Al₂FeTe₆Zn (P2)
functional: r2SCAN+rVV10
D_calc: 5.43 g/cc
energy above the convex hull of competing phases: 52 meV atom⁻¹
cohesive energy: 3.28 eV atom⁻¹
density of states at the Fermi level: 0.16 per eV per atom

O₅W₂Zn (R3m)
functional: r²SCAN
remark: the magnetic order is undecided
maximum local magnetic moment: 0.82 Bohr magnetons
magnetisation μ0M: 0.03 T
Fermi-level spin polarization magnitude: 53 %
FM stabilisation energy against the most favourable competing order: -3 meV per magnetic atom